{"formula": "TaNb3P4", "sg": "C2", "xc": "r²SCAN", "minimum first-shell coordination distance d_min of Nb [Å]": 2.533, "longest Nb–neighbour distance in the first coordination sphere [Å]": 2.544}